Simulation summary

HISS run on triclinic Mg2PbGePAs3 (P1) finished: bulk modulus = 60 GPa
MACE-MPA-0 (machine-learned potential) run on tetragonal RePd8 (I4/mmm) finished: bulk modulus = 185 GPa